Computed values

Compound	Functional	Remark	Result
single hydrogen atom at an oxygen vacancy site in amorphous In-Ga-Zn oxide, cation ratio In:Ga:Zn = 4:1:1	HISS	a learned potential made the glass; not checked against measurements	standard deviation over sites of the reaction energy per H for filling the vacancy from H₂ gas, charge state 0 empty and +1 filled, Fermi level at the CBM 0.19 eV
an O vacancy holding one H in amorphous In-Si oxide (In:Si = 14:1)	HISS	a learned potential made the glass; not checked against measurements	standard deviation over sites of the reaction energy per H for filling the vacancy from H₂ gas, charge state +2 empty and +1 filled, Fermi level at the CBM 0.28 eV
an O vacancy holding one H in amorphous In-Si oxide (In:Si = 5:1)	HSE06 (relaxed in HSE06)	a learned potential made the glass; not checked against measurements	standard deviation over sites of the reaction energy per H for filling the vacancy from H₂ gas, charge state 0 empty and +1 filled, Fermi level at the CBM 0.54 eV; standard deviation over sites of the reaction energy per H for filling the vacancy from H₂ gas, charge state +2 empty and +1 filled, Fermi level at the CBM 0.60 eV